DFT results

With ωB97M-V//ωB97X-D3(BJ), we obtain for gaseous Hf(OMe)4(NMe3) (name: tetramethoxo(trimethylamine)hafnium) an O 2p character of the orbital vacated on vertical ionization of 79 %, a H 1s character of the orbital vacated on vertical ionization of 14 %, a C 2p character of the orbital vacated on vertical ionization of 6 % and a r_rms (ionized orbital, vertical ionization) of 2.4 Å.